Calculated properties

Within rev-vdW-DF2, the elementary step SiCl2* → SiCl* + Cl* on the Si termination of Mo3Si(110) at 8.9 nm⁻² C precoverage (1.35 nm² cell) (remark: not checked against measurements; the surface itself rearranges; an adsorbed state may be short-lived; the layer rearranges into a higher form than its reference, and a lower one may exist; may include a further rebuilding of the surface) is found to have a surface reaction energy ΔE, each adsorbate in its own cell of -0.13 eV.

Within optB88-vdW//rev-vdW-DF2, the surface step COOH* → CO* + OH* on Al-terminated ZrAl3(110) with the D0₂₃ structure (remark: not checked against measurements) is found to have a surface reaction energy ΔE, each adsorbate in its own cell of -0.83 eV.

SiH2Cl2(a) → SiH2Cl(a) + Cl(a) on Si-terminated t-WSi2(112) predosed to a coverage of 6.4 Br atoms/nm² (1.24 nm² cell) was studied in r²SCAN+rVV10//rev-vdW-DF2 (remark: not checked against measurements; the surface itself rearranges; an adsorbed state may be short-lived; the layer rearranges into a higher form than its reference, and a lower one may exist; the layer has a lower arrangement that the search missed), where its surface reaction energy ΔE, each adsorbate in its own cell equals -0.02 eV.

the dissociation of adsorbed SiClI into adsorbed SiI and Cl on the Si/Ti-terminated Ti5Si3(0001) surface was studied in r²SCAN+rVV10//rev-vdW-DF2 (remark: not checked against measurements; run without spin, with rev-vdW-DF2's change with spin added; the program warned about an electronic state), where its surface reaction energy ΔE, each adsorbate in its own cell equals -1.00 eV.

Within r²SCAN+rVV10//rev-vdW-DF2, the dissociation of adsorbed SiH3CH3 into adsorbed CH3 and SiH3 on the Ni/Si-terminated NiSi(111) surface bearing 8.6 CO per nm² (1.16 nm² cell) (remark: not checked against measurements; the surface itself rearranges; the layer rearranges into a higher form than its reference, and a lower one may exist) is found to have a surface reaction energy ΔE, each adsorbate in its own cell of -0.37 eV.

The reaction Si-C + HBr → Si-Br + H-C of one molecule with one Si-C bond in carbon-bridged OSG (SiCOH) with bridging CH2:O = 1:3 (model Si32C16O48H32) (at one 1.85 Å bond picked as typical, with the attacked Si bonded to 2 O and 2 C, and the leaving C to 2 H and 2 Si at angles of 109°, 109° and 110° to the bond) was studied in PBE0-D3(BJ) on r²SCAN+rVV10 geometries (remark: the same calculation in r2SCAN+rVV10 missed its lab check on reaction energies; the glass is a bond-switching model), where its ΔE_rxn (vs. free molecule + empty glass, negative = favourable) equals 0.37 eV.

Within r²SCAN+rVV10//rev-vdW-DF2, CH3CH2I(ads) → CH3CHI(ads) + H(ads) on Ir(111) at a Cl precoverage of 7.8 nm⁻² (1.03 nm² cell) (remark: not checked against measurements; the search may have missed a lower arrangement of the layer) is found to have a surface reaction energy ΔE, each adsorbate in its own cell of 0.75 eV.

Within optB88-vdW//rev-vdW-DF2, the step CH3NH* → CH3* + NH* on the tetragonal polymorph of MoSi2, (110) facet, Mo/Si-terminated (remark: not checked against measurements) is found to have a surface reaction energy ΔE, each adsorbate in its own cell of -0.53 eV.

Within r²SCAN+rVV10//rev-vdW-DF2, SiH* dissociation to H* and Si* on the Rh(100) surface (remark: not checked against measurements) is found to have a surface reaction energy ΔE, each adsorbate in its own cell of -0.27 eV.

Within rev-vdW-DF2//r²SCAN+rVV10, the etch step *TaBr + *Br → TaBr2(g) (the Ta is an adatom, and takes Br from the terrace) on Ta(110) bearing 3.3 terrace Br per nm² (1.23 nm² cell) (remark: not checked against measurements; its electronic state is in doubt) is found to have a reaction energy to the adsorbed products, before desorption of 0.35 eV and a reaction energy to the most stable adsorbed product state found of 0.00 eV.

HfH(NH2)Cl(ads) → HfHCl(ads) + NH2(ads) on mixed-terminated (Hf/N) HfN(100) was studied in RPBE//rev-vdW-DF2 (remark: this method puts whole depositions too far uphill), where its surface reaction energy ΔE, each adsorbate in its own cell equals 0.78 eV.

Within HSE06-D3(BJ)//r²SCAN+rVV10, the etch step *Ga + *NH + HF(g) + H2O(g) → *Ga-F + *NH-H + H2O(g) (HF splitting its H-F bond over Ga and NH, with H2O as the proton's relay) on GaN(10-10) with coadsorbed OH (one on each surface Ga) and H (one on each surface N) (0.99 nm² cell) (remark: not checked against measurements; other bonds change too) is found to have an overall reaction energy (isolated reactants to isolated products) of -0.79 eV, an E(adsorbed products) − E(separated reactants) of -1.45 eV and a desorption energy E_des of the volatile product of 0.66 eV.

The etch step (*Ge)SiCl3 + *Si-Cl → *Ge-*Si + SiCl4(g), where the two that stay were already bonded before the step (SiCl4 leaving, with a neighbour's Cl; once the site has reacted with 2 Cl2; Ge in place of two of the site's Si neighbours) on (2×1) Si(100) with Cl on every dimer atom, one each (1.18 nm² cell) was studied in RPBE//r²SCAN+rVV10 (remark: r2SCAN+rVV10 missed its lab check on desorption; includes the strain of a crowded layer), where its ΔE_rxn including desorption of the products equals -2.92 eV.

Within rev-vdW-DF2//r²SCAN+rVV10, the etch step (*Ge)GeCl3 + Cl2(g) → *GeCl + GeCl4(g) (Cl2 breaking the last Ge-Ge back bond; once the site has reacted with 2 HCl) on H-terminated Ge(111) (one H per surface Ge atom) (1.25 nm² cell) (remark: not checked against measurements; may include the relief of strain in an etched pit) is found to have an overall reaction energy (isolated reactants to isolated products) of -2.07 eV.

Within optB88-vdW//rev-vdW-DF2, the reaction AlH(N(CH3)2)2* → AlH(N(CH3)2)* + N(CH3)2* on Al/Ru-terminated RuAl(110) (remark: this method puts whole depositions too far uphill) is found to have a surface reaction energy ΔE, each adsorbate in its own cell of 0.38 eV.

Si2H6(ads) → SiH3SiH2(ads) + H(ads) on Ru(0001) at a Cl precoverage of 5.9 nm⁻² (1.02 nm² cell) was studied in optB88-vdW//rev-vdW-DF2 (remark: not checked against measurements; an adsorbate has partly split; it may split as it lands), where its surface reaction energy ΔE, each adsorbate in its own cell equals -0.44 eV.

Within RPBE//r²SCAN+rVV10, the reaction O-H* + SiH3(NiPr2) → O-SiH3* + HNiPr2 (first ligand exchange) on 4H-SiC(0001), with one OH on each top Si atom (0.98 nm² cell) (remark: not checked against measurements; on the hexagonally stacked one of this polytype's two terraces; the by-product is still bonded) is found to have a reaction energy to the adsorbed product state, referenced to the separated reactants, before desorption of 1.40 eV.

The etch step (*Br)(*P)GaBr2 → the surface without it + GaBr3(g) (GaBr3 leaving; once the site has reacted with 3 Br2) on bare GaP(110) (1.25 nm² cell) was studied in rev-vdW-DF2//r²SCAN+rVV10 (remark: not checked against measurements), where its ΔE_rxn including desorption of the products equals 0.92 eV.

splitting of chemisorbed SiI3CH3 into adsorbed SiI2CH3 and an iodine adatom on Si-terminated Mo5Si3(110) was studied in optB88-vdW//rev-vdW-DF2 (remark: not checked against measurements), where its surface reaction energy ΔE, each adsorbate in its own cell equals -1.69 eV.

The reaction CH3* + H* → CH4(g) (recombinative desorption) at the two atoms of one dimer (Ge-CH3 and Sn-H) on otherwise H-covered Ge(001)-2×1 (2.56 nm² cell) was studied in r²SCAN+rVV10 (remark: not checked against measurements; the surface rearranged as it relaxed), where its overall reaction energy, products separated equals 0.67 eV, its reaction energy to the adsorbed products, before desorption equals 0.49 eV and its desorption energy of the gas-phase product equals 0.18 eV.

Within RPBE//rev-vdW-DF2, the Langmuir–Hinshelwood step N2H4* + Cl* → NH2NH* + HCl* on the (110) surface of Mo precovered with 5.3 Cl per nm² (1.12 nm² cell) (remark: not checked against measurements; the layer rearranges into a higher form than its reference, and a lower one may exist; an adsorbed state may be short-lived) is found to have a surface reaction energy ΔE, each adsorbate in its own cell of 0.84 eV.

Within optB88-vdW//rev-vdW-DF2, the splitting of surface-bound SiH3CH3 into surface-bound SiH2CH3 and H on the Co/Si-terminated (100) face of CoSi already carrying 8.5 adsorbed chlorine atoms per square nanometer (1.17 nm² cell) (remark: not checked against measurements; the surface itself rearranges; the layer rearranges into a higher form than its reference, and a lower one may exist) is found to have a surface reaction energy ΔE, each adsorbate in its own cell of 0.67 eV.

the dissociation of adsorbed AlH(CH3)2 into adsorbed AlH(CH3) and CH3 on mixed Al/Rh-terminated RhAl(110) precovered with 15.8 aluminum atoms per nm² (1.01 nm² cell) was studied in optB88-vdW//rev-vdW-DF2 (remark: this method puts whole depositions too far uphill; the surface itself rearranges; an adsorbed state may be short-lived), where its surface reaction energy ΔE, each adsorbate in its own cell equals -0.20 eV.

Within RPBE//rev-vdW-DF2, the reaction TaCp(NH)(CO)* → TaCp(NH)* + CO* on N-terminated ε-TaN(10-11) (remark: this method puts whole depositions too far uphill) is found to have a surface reaction energy ΔE, each adsorbate in its own cell of 0.59 eV.

Within r²SCAN+rVV10//rev-vdW-DF2, the reaction Ni(acac)2* + H* → Ni(acac)* + Hacac* on Al-terminated NiAl(100) (Hacac: acetylacetone (enol), acac: acetylacetonate) (remark: this method puts whole depositions too far uphill) is found to have a surface reaction energy ΔE, each adsorbate in its own cell of 0.09 eV.

Within RPBE//rev-vdW-DF2, the dissociation of Pt(acac)2* into Pt(CH3C(O)CHC(CH2)O)(acac)* and H* on the Pt(111) surface (acac: acetylacetonate) (remark: this method puts whole depositions too far uphill) is found to have a surface reaction energy ΔE, each adsorbate in its own cell of 0.06 eV.

Within r²SCAN+rVV10//rev-vdW-DF2, the reaction CN* → C* + N* on Al/Co-terminated CoAl(110) precovered with 6.6 Al(CH3) per nm² (0.91 nm² cell) (remark: not checked against measurements; the program warned about an electronic state; the slab's lower magnetic state isn't used) is found to have a surface reaction energy ΔE, each adsorbate in its own cell of 0.63 eV.

the surface reaction WO2Cl2(ads) + AlH2(ads) → AlH2Cl(ads) + WO2Cl(ads) on W(110) was studied in r²SCAN+rVV10//rev-vdW-DF2 (remark: this method puts whole depositions too far uphill; a pose with a barely broken bond is lower), where its surface reaction energy ΔE, each adsorbate in its own cell equals -0.81 eV.

The reaction Na-O + HF → Na-F + H-O of one molecule with one Na-O bond in amorphous-phase Na2Si2O5 (at one 2.23 Å bond picked as typical, with the attacked Na bonded to 5 O, and the leaving O to 1 Si and 3 Na at angles of 97°, 97° and 134° to the bond) was studied in rev-vdW-DF2 on r²SCAN+rVV10 geometries (remark: the same calculation in r2SCAN+rVV10 missed its lab check on reaction energies; a learned potential made the glass; other bonds change too; the search is unsure in glasses with a metal; the molecule falls apart with no barrier; the attacked bond doesn't fully break), where its ΔE_rxn (vs. free molecule + empty glass, negative = favourable) equals -0.78 eV.

the reaction SiH3CH3* → CH3* + SiH3* on Ni-terminated δ-Ni2Si(100) (axes b < a < c) precovered with 7.6 CH3 per nm² (1.05 nm² cell) was studied in r²SCAN+rVV10//rev-vdW-DF2 (remark: not checked against measurements; the layer rearranges into a higher form than its reference, and a lower one may exist; the search may have missed a lower arrangement of the layer), where its surface reaction energy ΔE, each adsorbate in its own cell equals 1.07 eV.

Within r²SCAN+rVV10, the ligand transfer F* + AlCl(CH3)2 → CH3* + AlFCl(CH3), which hands CH3 to a top In atom (originally bonded to 6 F; already with 2 CH3 in place of as many F) on (01-12) surface of InF3 (1.17 nm² cell) (remark: not checked against measurements; other bonds change too) is found to have an overall reaction energy, separated reactants to separated products of 0.26 eV, a reaction energy to the adsorbed products, referenced to the separated reactants, excluding desorption of -2.80 eV and a desorption energy of the volatile product of 3.06 eV.

the reaction SiH3Cl* → SiH3* + Cl* on Si-terminated MnP-type RhSi(011) (axes b < a < c) precovered with 4.4 PF3 per nm² (1.58 nm² cell) was studied in optB88-vdW//rev-vdW-DF2 (remark: not checked against measurements; an adsorbed state may be short-lived), where its surface reaction energy ΔE, each adsorbate in its own cell equals -0.30 eV.